DFT results

We ran r2SCAN meta-GGA on Rh₂PtSn₄ (R3̄m) and found that its reflectance at 450 nm is 50 %, its reflectance at 550 nm is 48 %, its reflectance at 633 nm is 49 % and its reflectance at 650 nm is 50 %.